First-principles data

We ran PBEsol on interstitial Cr in BN (space group F-43m) (neutral) (remark: from a small supercell, whose images affect the defect strongly; rough, as a distortion around the defect is nearly unstable) and found that its on-site force constant of Cr (softest direction) is 57.2 eV/Å², its on-site force constant of Cr (intermediate direction) is 64.3 eV/Å² and its on-site force constant of Cr (stiffest direction) is 65.0 eV/Å².